{"formula": "amorphous multicomponent oxide with In, Ga and Zn cations in a mole ratio of 5:1:3", "case": "O atom (bonded to 2 In and 2 Zn at 2.00 to 2.20 Å), pristine structure from quench run 6", "xc": "LAK on r2SCAN geometries", "remark": "such values missed their lab check; a learned potential made the glass", "oxygen-17 quadrupolar coupling C_Q [MHz]": 2.07}